Computed values

Crystal & Theory & Work of separation W$_{sep}$ [J m-2] & Shortest interatomic distance across the interface [Å] & Contact potential V$_{c}$ [eV] \\
\hline
Fm-3m Au(100) with an Imm2 Cu$_{2}$GeTe$_{3}$(010) overlayer & r2SCAN+rVV10 & 1.12 & 2.59 & -0.464 \\
Fd-3m HfW$_{2}$(111) with a P-3m1 Ta$_{2}$C(0001) overlayer & r2SCAN+rVV10 & 6.85 & 2.81 & -0.0643 \\